First-principles data

Compound & Space group & Theory & Remark & Energy of mixing from NbNi2 and VNi2 in the I4/mmm structure [meV/atom] \\
\hline
Nb-V-Ni compound NbVNi4 & #65 & PET-OMat-S (machine-learned potential) & doubtful: the cell and its end members may not have kept one structure & 23.03 \\